Computed values

We ran DFT-PBE on a neutral Zn monovacancy (site 2 of 2) in Te1 Zn1 (P63mc, No. 186) (32-atom cell) and found that its net μ_spin per cell is 0.000 Bohr magnetons and its maximum spin magnetic moment on a single atom is 0.000 Bohr magnetons.
When a Ta-on-Ga substitution in Ga1 N1 (under +0.75% of biaxial strain in the (0001) plane, 1 in 18) is calculated with DFT (r2SCAN) (remark: doubtful: the moment doesn't fit the electron count, so bands are partly filled on this k-mesh), the net μ_spin per cell is 1.482 Bohr magnetons and the maximum spin magnetic moment on a single atom is 0.474 Bohr magnetons.
We ran DFT-PBE on a vanadium-on-Mo substitution (next to 6 Se) in ordered MoS0.5Se1.5 (P3m1, No. 156) (1 in 8) (remark: doubtful: the moment doesn't fit the electron count, so bands are partly filled on this k-mesh) and found that its net μ_spin per cell is 0.675 Bohr magnetons and its maximum spin magnetic moment on a single atom is 0.379 Bohr magnetons.
We ran DFT-PBEsol on N substituting for O (site 3 of 6) in MgZn2O3 (P3m1) (5.56% N) (remark: doubtful: the moment doesn't fit the electron count, so bands are partly filled on this k-mesh) and found that its net μ_spin per cell is 0.837 Bohr magnetons and its maximum spin magnetic moment on a single atom is 0.283 Bohr magnetons.
When a neutral Bi vacancy in KBiF6 (Ia-3) (32-atom cell) is calculated with PBE+D3(BJ), the net μ_spin per cell is 5 Bohr magnetons and the maximum spin magnetic moment on a single atom is 0.754 Bohr magnetons.
When a neutral Zr vacancy (site 1 of 2) in HfZr3O8 (P-4m2) (48-atom cell) is calculated with revPBE, the net μ_spin per cell is 4.001 Bohr magnetons and the maximum spin magnetic moment on a single atom is 0.571 Bohr magnetons.
When Ca substituting for Y in scheelite-type YAsO4 (I41/a) (1 in 4) is calculated with mBJ, the net μ_spin per cell is 1 Bohr magnetons and the maximum spin magnetic moment on a single atom is 0.132 Bohr magnetons.
When C substituting for Ga in GaS (R-3m) (7.14% C) is calculated with rev-vdW-DF2 (remark: doubtful: the moment doesn't fit the electron count, so bands are partly filled on this k-mesh), the net μ_spin per cell is 0.850 Bohr magnetons and the maximum spin magnetic moment on a single atom is 0.132 Bohr magnetons.
When a neutral O monovacancy (next to 1 Hf, 1 Ti and 1 V) in Hf1 O8 Ti2 V1 (Cmmm, No. 65) (24-atom cell) is calculated with DFT-PBEsol, the net μ_spin per cell is 4 Bohr magnetons and the maximum spin magnetic moment on a single atom is 1.460 Bohr magnetons.
We ran DFT (LDA) on a Br-on-Se substitution in S3 Se1 Sn1 W1 (P3m1, No. 156) (1 in 4) (remark: doubtful) and found that its net μ_spin per cell is 0.115 Bohr magnetons and its maximum spin magnetic moment on a single atom is 0.031 Bohr magnetons.
We ran rVV10 on a neutral H interstitial in GeBi2Sb2S7 (P3m1) (36-atom cell) (remark: doubtful) and found that its net μ_spin per cell is 0.378 Bohr magnetons and its maximum spin magnetic moment on a single atom is 0.040 Bohr magnetons.
We ran mBJ on a W-on-Al substitution in sapphire (Al2O3) (1 in 16) and found that its net μ_spin per cell is 3 Bohr magnetons and its maximum spin magnetic moment on a single atom is 2.724 Bohr magnetons.
When N substituting for O (site 2 of 3) in WO3 (P21/c) (4.17% N) is calculated with DFT-PBEsol, the net μ_spin per cell is 1 Bohr magnetons and the maximum spin magnetic moment on a single atom is 0.243 Bohr magnetons.
We ran PBE+D3(BJ) on an In-on-Cd substitution (site 2 of 2) in Cd2 Mg1 S3 (P63mc, No. 186) (1 in 12) (remark: doubtful: the moment doesn't fit the electron count, so bands are partly filled on this k-mesh) and found that its net μ_spin per cell is 0.778 Bohr magnetons and its maximum spin magnetic moment on a single atom is 0.191 Bohr magnetons.
When a Mn-on-Fe substitution in Fe1 Se1 Te1 (Pmn21, No. 31) (12.5% Mn) is calculated with DFT-PBEsol, the net μ_spin per cell is 1 Bohr magnetons and the maximum spin magnetic moment on a single atom is 1.720 Bohr magnetons.
We ran DFT (r2SCAN) on a neutral Sn monovacancy in ordered MgSn0.5Si0.5N2 (I-4, No. 82) (32-atom cell) and found that its net μ_spin per cell is 4 Bohr magnetons and its maximum spin magnetic moment on a single atom is 0.566 Bohr magnetons.
We ran DFT-PBEsol on a C-on-N substitution (site 1 of 4) in α-Ge3N4 (1 in 16) and found that its net μ_spin per cell is 1 Bohr magnetons and its maximum spin magnetic moment on a single atom is 0.426 Bohr magnetons.
We ran DFT-PBEsol on a S-on-B substitution in B1 C2 N1 (Pmm2, No. 25) (1 in 8) and found that its net μ_spin per cell is 1 Bohr magnetons and its maximum spin magnetic moment on a single atom is 0.244 Bohr magnetons.
When a N-on-O substitution (next to 2 Ta) in K2 O6 Sb1 Ta1 (P4/mmm, No. 123) (3.33% N) is calculated with DFT-PBEsol, the net μ_spin per cell is 1 Bohr magnetons and the maximum spin magnetic moment on a single atom is 0.512 Bohr magnetons.
When a Zn-on-Ga substitution in a sheet of ordered Ga0.5Al0.5Te (under -0.8% of biaxial strain in its plane, 1 in 9) is calculated with HSEsol (remark: doubtful), the net μ_spin per cell is 1 Bohr magnetons.
We ran rev-vdW-DF2 on P substituting for Se (site 5 of 5) in Mo4S3Se5 (P3m1) (20% P) (remark: doubtful) and found that its net μ_spin per cell is 0.407 Bohr magnetons and its maximum spin magnetic moment on a single atom is 0.179 Bohr magnetons.
When a neutral Hg monovacancy (site 2 of 3) in ordered Hg0.5Cd0.5S (Cm, No. 8) (36-atom cell) is calculated with DFT (r2SCAN) (remark: doubtful: the moment doesn't fit the electron count, so bands are partly filled on this k-mesh), the net μ_spin per cell is 1 Bohr magnetons and the maximum spin magnetic moment on a single atom is 0.126 Bohr magnetons.
We ran DFT-PBE on a S-on-Br substitution in Au1 Br1 (Fddd, No. 70) (under +2% of biaxial strain in the (110) plane, 6.25% S) and found that its net μ_spin per cell is 1 Bohr magnetons and its maximum spin magnetic moment on a single atom is 0.355 Bohr magnetons.
When a Pb-on-Bi substitution in Bi2 O9 Si3 (P63/m, No. 176) (1 in 4) is calculated with rSCAN (remark: doubtful), the net μ_spin per cell is 1 Bohr magnetons.